DFT results

| compound | space group | case | theory | lowest optical phonon at the zone centre (negative if imaginary) [cm⁻¹] |
|---|---|---|---|---|
| K₃Cl₂Br | I4/mmm, no. 139 | - | PET-OMAD-S (machine-learned potential) | 38.82 |
| InBSb₂ | P4̄m2, no. 115 | - | PET-OMat-S (machine-learned potential) | 51.04 |
| tetragonal HfO₂ | - | - | CHGNet 0.3.0+D3(BJ) (machine-learned potential) | -150.6 |
| argutite (GeO₂) | - | +2.4% biaxial (001) strain at constant perpendicular cell length | rigid-ion Morse (force field) | 210.6 |
| normal spinel Mg₂SnO₄ | - | - | WC | 141.2 |
| omega-Ti | - | P = 4 GPa | GGA-PBE | 139.2 |
| chalcopyrite CdGeAs₂ | - | +0.75% (001) biaxial strain | GGA-PBEsol | 42.27 |
| ZrSiC₂ | P3m1, no. 156 | +2% (0001) biaxial strain | GGA-PBEsol | 50.90 |
| ordered In₀.₈Ga₀.₂P | R3m, no. 160 | - | GGA-PBEsol | 39.43 |
| Sc2Sb2Se3Te3 | Cm | - | SevenNet-0+D3(BJ) (machine-learned potential) | 42.39 |
| TiO₂ (titanium oxide) | P3₂21, no. 154 | +1.6% (0001) biaxial strain | PET-OMAD-S (machine-learned potential) | 67.60 |
| C11b NbSi₂ | - | - | GGA-PBE | 263.5 |
| ordered Si₀.₅Ge₀.₅ | P3m1, no. 156 | +1.5% [0001] uniaxial strain, lateral dimensions fixed | Tersoff (force field) | 56.47 |
| SnPb₃S₄ (tin lead sulfide) | Cmmm, no. 65 | - | GGA-PBEsol | -38.23 |
| HfN (hafnium nitride) | P6₃/mmc, no. 194 | -1% (0001) biaxial strain | GGA-PBE | 127.2 |
| CdHgSSe | R3m, no. 160 | uniaxial [0001] strain of -1.5% | revPBE+D3(BJ) | 17.56 |